crystal  case  method  remark  kt2 (electromechanical coupling) [%]
wurtzite AlN co-doped with Ca (12.5% of cation sites) and Sn (12.5% of cation sites)  stress-free, one quasi-random Al36Ca6Sn6N48 cell  PBEsol  the same calculation in r2SCAN+rVV10 missed its lab check  8.4
wurtzite Al$_{0.67}$Sc$_{0.33}$N co-doped with Mg (8.33% of cation sites) and Si (8.33% of cation sites)  stress-free, one quasi-random Al24Sc16Si4Mg4N48 cell  LDA  the same calculation in r2SCAN+rVV10 missed its lab check  31.5
wurtzite GaN co-doped with Zn (12.5% of cation sites) and W (4.17% of cation sites)  stress-free, one quasi-random Ga40Zn6W2N48 cell  r²SCAN  not checked against measurements  1.3
wurtzite Al0.67Sc0.33N with Y on 16.7% of the cation sites  (0001) film at -1% biaxial strain, one quasi-random Al24Sc16Y8N48 cell  r2SCAN+rVV10  this method missed its lab check  22.4
Ge-doped wurtzite Al$_{0.67}$Sc$_{0.33}$N with Ge on 12.5% of cation sites and charge-compensating vacancies on 4.17% of cation sites  stress-free, one quasi-random Al24Sc16Ge6N48 cell  HSE06  the same calculation in r2SCAN+rVV10 missed its lab check  17.9
wurtzite GaN with Ca on 6.25% of the cation sites and compensating vacancies on 2.08% of the N sites  stress-free, one quasi-random Ga45Ca3N47 cell  LDA  not checked against measurements  3.4
wurtzite AlN co-doped with Zn (6.25% of cation sites) and W (2.08% of cation sites)  stress-free, one quasi-random Al44Zn3WN48 cell  LDA  the same calculation in r2SCAN+rVV10 missed its lab check  8.6
wurtzite ZnO with Ca on 25% of the cation sites  (0001) film at +1% biaxial strain, one quasi-random Zn36Ca12O48 cell  r2SCAN+rVV10  not checked against measurements  22.0
wz-Al$_{0.67}$Sc$_{0.33}$N with a cation-site B concentration of 16.7%  (0001) film at +3% biaxial strain, one quasi-random Al24Sc16B8N48 cell  r2SCAN+rVV10  this method missed its lab check  26.6
wurtzite Zn0.67Mg0.33O with Al on 8.33% of the cation sites and compensating vacancies on 4.17% of the cation sites  stress-free, one quasi-random Zn26Mg16Al4O48 cell  LDA  not checked against measurements  20.3
wz-Al$_{0.67}$Sc$_{0.33}$N with a cation-site Y concentration of 8.33%  (0001) film at 0% biaxial strain, one quasi-random Al28Sc16Y4N48 cell  r2SCAN+rVV10  this method missed its lab check  21.9
wurtzite AlN co-doped with Be (8.33% of cation sites) and Ge (8.33% of cation sites)  stress-free, one quasi-random Al40Be4Ge4N48 cell  PBEsol  the same calculation in r2SCAN+rVV10 missed its lab check  6.5
wz-AlN with a cation-site Lu concentration of 8.33%  stress-free, one quasi-random Al44Lu4N48 cell  HSE06  the same calculation in r2SCAN+rVV10 missed its lab check  9.5
wurtzite AlN with Zn on 25% of the cation sites and V on 12.5% of the cation sites  stress-free, one quasi-random Al30Zn12V6N48 cell  HSE06  the same calculation in r2SCAN+rVV10 missed its lab check  4.4
wz-GaN with a cation-site Y concentration of 4.17%  stress-free, one quasi-random Ga46Y2N48 cell  r²SCAN  not checked against measurements  2.0
wurtzite Al$_{0.67}$Sc$_{0.33}$N co-doped with Ca (8.33% of cation sites) and Hf (8.33% of cation sites)  stress-free, one quasi-random Al24Sc16Hf4Ca4N48 cell  LDA  the same calculation in r2SCAN+rVV10 missed its lab check; functionals disagree widely  50.9
wz-AlN with a cation-site La concentration of 8.33%  (0001) film at 0% biaxial strain, one quasi-random Al44La4N48 cell  PBEsol  the same calculation in r2SCAN+rVV10 missed its lab check  7.2
wurtzite AlN with Ca on 4.17% of the cation sites and Si on 4.17% of the cation sites  stress-free, one quasi-random Al44Ca2Si2N48 cell  HSE06  the same calculation in r2SCAN+rVV10 missed its lab check  7.0
Al-doped wurtzite Zn$_{0.67}$Mg$_{0.33}$O with Al on 4.17% of cation sites and charge-compensating vacancies on 2.08% of cation sites  stress-free, one quasi-random Zn29Mg16Al2O48 cell  r2SCAN+rVV10  not checked against measurements  14.0
wurtzite AlN co-doped with B (4.17% of cation sites) and Lu (4.17% of cation sites)  stress-free, one quasi-random Al44B2Lu2N48 cell  PBEsol  the same calculation in r2SCAN+rVV10 missed its lab check  7.6
wurtzite GaN co-doped with Sr (12.5% of cation sites) and Zr (12.5% of cation sites)  stress-free, one quasi-random Ga36Sr6Zr6N48 cell  PBEsol  not checked against measurements  3.1
wurtzite GaN co-doped with Ca (16.7% of cation sites) and Sn (16.7% of cation sites)  stress-free, one quasi-random Ga32Ca8Sn8N48 cell  HSE06  not checked against measurements  3.6
wz-AlN with a cation-site Y concentration of 33.3%  (0001) film at 0% biaxial strain, one quasi-random Al32Y16N48 cell  r2SCAN+rVV10  this method missed its lab check  13.7
wurtzite GaN co-doped with Zn (16.7% of cation sites) and Hf (16.7% of cation sites)  stress-free, one quasi-random Ga32Zn8Hf8N48 cell  HSE06  not checked against measurements  6.9